PBEsol+SOC gives C8H28F10N4O2Ti2 (space group P21/c, monoclinic) (external pressure of 2.5 GPa) (remark: not the ground state; doubtful) a largest on-site spin moment of 0.000 μ_B.

PBEsol gives MnTiF6 (space group R-3) a largest on-site spin moment of 4.496 μ_B.

EV93 gives MnAg3Se4 (space group I-42m, tetragonal) (magnetic moments reversed on every other (110) plane) a largest on-site spin moment of 2.334 μ_B.

PBEsol predicts that PdCo2RhO6 (space group R3, rhombohedral) (R3 ordering, 50% unlike pairs) has a largest on-site spin moment of 0.528 μ_B and a total energy minus that of the R3 configuration in which 100% of pairs are unlike of -0.787 meV per atom.

rev-vdW-DF2 predicts that CoFCl (space group P21/m, monoclinic) (++−− spin pattern) has a largest on-site spin moment of 2.446 μ_B and an energy referenced to the solution from a parallel initial spin alignment of 107.4 meV per Co atom.

HSE06 gives FeBi2F8 (space group C2/m, monoclinic) (under biaxial strain of +1% in the (001) plane) a largest on-site spin moment of 3.601 μ_B, an E_strain of 1.023 meV per atom and an avg. in-plane stress (+ = tension) of 1.072 GPa.

r2SCAN predicts that MoZrTi2O8 (space group P422, tetragonal) has a largest on-site spin moment of 1.659 μ_B and a median energy of optical transitions of 6.293 eV.

PBEsol+SOC predicts that CsMnBiCl6 (space group P312, trigonal) has a largest on-site spin moment of 4.401 μ_B and a largest single-atom μ_orb (magnitude) of 0.004 μ_B.

WC gives Ti5Co4Al (space group P4/mmm, tetragonal) (under biaxial strain of -2% in the (110) plane) a largest on-site spin moment of 0.576 μ_B.

rVV10 gives C14H24N2NiO15P4 (space group C2/c) (+2% biaxial strain in the (001) plane) a largest on-site spin moment of 1.591 μ_B.

HISS gives FeRh2S4 (space group P-1) (+2% uniaxial strain along [001], other dimensions held) (remark: doubtful: the result may owe much to the strain of another method's geometry) a largest on-site spin moment of 1.776 μ_B.

HSE06 gives PrCuO3 (space group R-3c) (+2.25% shear strain between [11-20] and [0001]) (remark: doubtful) a largest on-site spin moment of 1.873 μ_B.

HSE06 predicts that Sr3RuO6 (space group C2/m, monoclinic) (-0.5% uniaxial deformation along [100]) has a largest on-site spin moment of 1.450 μ_B.

OFR2 predicts that Fr2NiF5 (space group P4/mmm, tetragonal) (keeping the Fr2PdF5 lattice) has a largest on-site spin moment of 0.857 μ_B.

r2SCAN predicts that V3InGa2O9 (space group P21) has a largest on-site spin moment of 1.900 μ_B.

LDA predicts that Tb2O2Te (space group I4/mmm) has a largest on-site spin moment of 5.848 μ_B.